r2SCAN meta-GGA gives an O vacancy with added 2 H near the interface of amorphous SiO2 on amorphous InGaZnO4 (2.2 Å into the amorphous InGaZnO4 from interface 1) (remark: one site in one model; a lower structure may be missing; the passivant doesn't stay bonded at the defect; not checked against measurements) a binding energy (positive if bound) relative to 2 free H atoms (charge +2 before and after) of 5.76 eV. HSE06 hybrid DFT gives an O vacancy with added 2 H near the interface of amorphous Al2O3 on amorphous InGaZnO4 (5.1 Å into the amorphous Al2O3 from interface 1) (remark: one site in one model; a nearby site is lower; a lower state of another sort isn't counted; a lower structure may be missing; the passivant doesn't stay bonded at the defect; not checked against measurements) a binding energy (positive if bound) relative to 2 free H atoms (Fermi level at the VBM of amorphous InGaZnO4) of 9.96 eV and a binding energy (positive if bound) relative to 2 free H atoms (Fermi level at mid-gap of amorphous InGaZnO4) of 7.33 eV. HSE06 hybrid DFT gives oxygen vacancy with 2 incorporated hydrogen atoms near the interface of amorphous Al2O3 on amorphous InGaZn4O7 (0.2 Å into the amorphous InGaZn4O7 from interface 2) (remark: one site in one model; includes a wider rearrangement of the stack; not checked against measurements) a binding energy (positive if bound) relative to 2 free H atoms (charge +1 before and after) of 4.61 eV, a binding energy (positive if bound) relative to 2 free H atoms (charge 0 before and after) of 4.62 eV and a binding energy (positive if bound) relative to 2 free H atoms (Fermi level at the CBM of amorphous InGaZn4O7) of 5.69 eV. r2SCAN meta-GGA predicts that an O vacancy with added 2 H near the interface of amorphous Al2O3 on amorphous In3GaZn2O8 (0.4 Å into the amorphous Al2O3 from interface 2) (remark: one site in one model; a nearby site is lower; a lower state of another sort isn't counted; includes a wider rearrangement of the stack; a lower structure may be missing; the passivant doesn't stay bonded at the defect; the defect moves or rebonds away from this site; its depth differs with its charge; not checked against measurements) has a binding energy (positive if bound) relative to 2 free H atoms (Fermi level at the VBM of amorphous In3GaZn2O8) of 7.31 eV and a binding energy (positive if bound) relative to 2 free H atoms (Fermi level at mid-gap of amorphous In3GaZn2O8) of 6.13 eV. HISS predicts that oxygen vacancy with 2 incorporated hydrogen atoms near the interface of amorphous HfO2 on amorphous InGa3Zn2O8 (6.3 Å into the amorphous InGa3Zn2O8 from interface 1) (remark: one site in one model; a nearby site is lower; a lower state of another sort isn't counted; a lower structure may be missing; the passivant doesn't stay bonded at the defect; not checked against measurements) has a binding energy (positive if bound) relative to 2 free H atoms (charge +2 before and after) of 6.81 eV. HISS predicts that an O vacancy with added 2 H near the interface of amorphous Al2O3 on amorphous InGa3Zn2O8 (0.4 Å into the amorphous Al2O3 from interface 2) (remark: one site in one model; includes a wider rearrangement of the stack; a lower structure may be missing; not checked against measurements) has a binding energy (positive if bound) relative to 2 free H atoms (charge +2 before and after) of 4.64 eV and a binding energy (positive if bound) relative to 2 free H atoms (Fermi level at the CBM of amorphous InGa3Zn2O8) of 4.64 eV.